Simulation summary

atomic H adsorbed on Ni-terminated δ-Ni2Si(100) (axes b < a < c) precovered with 5.7 CO per nm², 1.05 nm² cell by rev-vdW-DF2 → nearest surface Ni distance from adsorbate H 1.62 Å, nearest surface Si distance from adsorbate H 1.70 Å